Simulation summary

Pt2Cu2Al [R-3m], neutral Cu vacancy, 35-atom cell, from the pure elements | r²SCAN+rVV10+SOC (remark: doubtful: it includes the strain energy of another functional's geometry) | defect formation energy: 1.25 eV
FeCoHfSi2 [I-4m2, No. 119], neutral Co_Fe center, 25-atom supercell, elemental reference states | r²SCAN+rVV10 | defect formation energy: -0.61 eV
HfMoFe4 [F-43m, No. 216], neutral Va_Mo center, 24-atom supercell, elemental reference states | MS0 (remark: doubtful) | defect formation energy: 1.75 eV
Y4Pd3Ge [Pmm2, No. 25], neutral Va_Y center (next to 1 Ge and 6 Pd), 32-atom supercell, elemental reference states | DFT-r2SCAN | defect formation energy: 2.94 eV
Ga3Al2N2As3 [Cm, No. 8], neutral Va_Ga center (site 3 of 3), 40-atom supercell, elemental reference states | DFT (LDA) (remark: doubtful: it includes the strain energy of another functional's geometry) | defect formation energy: 2.17 eV
La8Ge3AsTe4 [R-3m], neutral Te vacancy (site 2 of 2), 32-atom cell, from the pure elements | DFT-HSE06 (remark: doubtful: it includes the strain energy of another functional's geometry) | defect formation energy: 4.45 eV
TiTaGe [P31m, No. 157], neutral Va_Ti center, 27-atom supercell, elemental reference states | r²SCAN+SOC (remark: doubtful: it includes the strain energy of another functional's geometry) | defect formation energy: 1.33 eV
PtAu3 [Pmm2, No. 25], neutral Va_Au center (site 1 of 3), 32-site supercell, μ_Pt at the Pt-rich limit | vdW-DF-C09 (remark: doubtful: it includes the strain energy of another functional's geometry) | defect formation energy: 1.14 eV
PdF5 [C2/c, No. 15], neutral Va_Pd center, 36-site supercell, μ_Pd at the Pd-rich limit | HSE06+D3(BJ) (remark: doubtful: it includes the strain energy of another functional's geometry) | defect formation energy: 5.76 eV
La2Ru3RhGe4 [P-4m2], neutral La-on-Ru antisite (site 1 of 3), 30-atom cell, from the pure elements | DFT-HSE06 (remark: doubtful: it includes the strain energy of another functional's geometry) | defect formation energy: 3.23 eV
La2AuGe [P4/mmm, No. 123], neutral Va_Ge center, 32-atom supercell, elemental reference states | MACE-MPA-0 (machine-learned potential) | defect formation energy: 1.02 eV
Mg2YCu9 [C2/m, No. 12], neutral Va_Mg center, 36-atom supercell, elemental reference states | r²SCAN+SOC (remark: doubtful: it includes the strain energy of another functional's geometry) | defect formation energy: 1.89 eV
Sc5CSe4 [I4/m, No. 87], neutral Sc_i center, 30-atom supercell, elemental reference states | BEEF-vdW (remark: doubtful: it includes the strain energy of another functional's geometry) | defect formation energy: 3.69 eV
HfSn2Pt2S10 [P3m1, No. 156], neutral Cu_i center, 45-atom supercell, elemental reference states | DFT-HSE06 (remark: doubtful: it includes the strain energy of another functional's geometry) | defect formation energy: 0.57 eV
Mg4Rh2PtAu [R-3m, No. 166], neutral Va_Rh center, 32-atom supercell, elemental reference states | DFT-PBEsol | defect formation energy: 0.83 eV
WTiSiGe3 [C2, No. 5], neutral Va_W center, 36-atom supercell, elemental reference states | PET-OMat-S (machine-learned potential) | defect formation energy: 1.51 eV
LaMnNP [P4/nmm, No. 129], neutral Va_P center, 32-atom supercell, elemental reference states | DFT-PBEsol | defect formation energy: 5.47 eV
Ti2Mo6CN3 [C2, No. 5], neutral Mo_Ti center, 36-atom supercell, elemental reference states | r²SCAN+D3(BJ)-ATM | defect formation energy: 1.46 eV
SnSi3 [Pmmn, No. 59], neutral Si_Sn center, 32-site supercell, μ_Sn at the Sn-rich limit | DFT-PBEsol | defect formation energy: -0.26 eV
In4Ga3AlP8 [Cm, No. 8], neutral Va_P center (next to 1 Al and 3 In), 32-atom supercell, elemental reference states | DFT-HSE06 (remark: doubtful: it includes the strain energy of another functional's geometry) | defect formation energy: 2.82 eV
Zr2TiS6 [P-3m1, No. 164], neutral Cu_i center, 36-atom supercell, elemental reference states | rVV10 | defect formation energy: 0.18 eV
Hf4ZnN2S [P-6m2], neutral N interstitial, 32-atom cell, from the pure elements | r²SCAN+D3(BJ)-ATM | defect formation energy: -1.09 eV
Zr8C3N5 [Cm], neutral C vacancy (site 3 of 3), 48-atom cell, from the pure elements | DFT-PBEsol | defect formation energy: 1.24 eV
Ga3AlAs4 [Pmm2, No. 25], neutral Al_Ga center (site 2 of 2), 32-atom supercell, elemental reference states | DFT-PBEsol | defect formation energy: -0.23 eV
HfTiS4 [P2_1/m, No. 11], neutral S_i center, 36-atom supercell, elemental reference states | PET-OMat-S+D3(BJ) (machine-learned potential) | defect formation energy: 0.93 eV
Ga6Al2N5P3 [Cm, No. 8], neutral Cu_i center, 32-atom supercell, elemental reference states | r²SCAN+D4 (remark: doubtful: it includes the strain energy of another functional's geometry) | defect formation energy: 2.77 eV
PtSbAs [P213], neutral Pt-on-As antisite, 48-atom cell, from the pure elements | PET-OMAD-S+D3(BJ) (machine-learned potential) | defect formation energy: 1.91 eV
Mg8Bi [I4/mmm, No. 139], neutral Va_Mg center (next to 2 Bi and 10 Mg), 72-site supercell, μ_Mg at the Mg-rich limit | SCAN (remark: doubtful: it includes the strain energy of another functional's geometry) | defect formation energy: 0.65 eV
Ti4WGe3 [C2/c, No. 15], neutral Va_Ge center (next to 2 Ge and 8 Ti), 32-atom supercell, elemental reference states | DFT-HSE06 (remark: doubtful: it includes the strain energy of another functional's geometry) | defect formation energy: 3.27 eV
IrIn3 [Cmcm], neutral Ir vacancy, 24-atom cell, In-rich | r²SCAN+SOC | defect formation energy: 0.13 eV
Mg2RuPt9 [P4/mmm, No. 123], neutral Va_Pt center (site 3 of 4), 24-atom supercell, elemental reference states | PET-OMAD-S (machine-learned potential) | defect formation energy: 1.65 eV
Sr4HfO6 [R-3c, No. 167], neutral Va_Hf center, 44-atom supercell, elemental reference states | DFT-r2SCAN | defect formation energy: 15.00 eV